Computed values

Zr2PdN (R-3m), on the lattice of Ti2PdN
functional: HSE12+SOC
density of states within about 0.2 eV of the Fermi level: 0.363 states/eV per atom
mean Fermi velocity: 4.860 10⁵ m/s

trigonal CsMgBiBr6 (#149)
functional: SOGGA
remark: without LO-TO splitting
highest zone-center phonon frequency: 245 cm⁻¹